- aqueous [Ni(HO2)(H2O2)(O2)(H2O)3], octahedral, quartet, ligand bound by 2 O and 1 OH, protonated at O ×2 and coordinated O; ligand, in any protonation state: peroxide: ωB97M-V/SMD//B3LYP-D4 with no outer waters (remark: a ligand is largely a radical, so the oxidation state is only formal) lowest Wiberg bond order from Ni to the ligand's O 0.23, highest Wiberg index of the Ni–O bonds to the ligand 0.24, Wiberg bond order from Ni to the ligand's OH 0.13, lowest Ni–O(H2O) WBI 0.14, greatest Ni–Ow Wiberg index among the water ligands 0.16